formula & space group & system & method & remark & smallest-magnitude principal value of the ¹⁴N hyperfine tensor [MHz] & nitrogen-14 hyperfine interaction tensor eigenvalue with the middle absolute value [MHz] & A(¹⁴N) principal value (largest in magnitude) [MHz] & core-polarization correction to the ¹⁴N Fermi-contact hyperfine coupling [MHz] \\
\hline
wurtzite AlN & P63mc & K on Al's site, charge +1, spin 3/2, about C3v symmetry, nucleus: N with 3 Al at 1.89 to 1.91 Å and 1 K at 2.33 Å, with the most spin, mean of 3 alike & DFT-HSE06 & a state with opposed spins is lower; the ground state is unsure & -4.97 & -4.98 & 33.1 & -12.6 \\